Calculations on the reaction GeH3SiH3(g) → GeH2SiH3* + H* (dissociative adsorption) at two bonded surface atoms (bare Si and bare Si) on otherwise H-covered Si(110) (1.25 nm² cell) with HSE06-D3(BJ)//r2SCAN+rVV10 (remark: not checked against measurements) yield an adsorption energy E$_{ads}$ of the reactant (negative = exothermic) of -0.69 eV and a reaction energy ΔE (separated reactants → product) of -2.71 eV.
Calculations on the etch step (*O)2SiF2 + HF(g) → (*O)SiF3 + *OH (HF breaking the Si-O back bond) on amorphous SiO$_{2}$ with 4.1 × 10¹⁴ F atoms/cm² (at the silicon atom that originally has 1.56 and 1.58 Å Si-F bonds and 1.60 and 1.61 Å Si-O bonds, losing the 1.61 Å bond, 1.45 nm² per cell) with rev-vdW-DF2//r2SCAN+rVV10 (remark: not checked against measurements; one patch of a glass that a learned potential made; one site of one small amorphous model; the surface is metastable, as it has a lower form) yield an adsorption energy E$_{ads}$ before reaction (negative = exothermic) of -0.23 eV and a product energy relative to the separated reactants of -0.31 eV.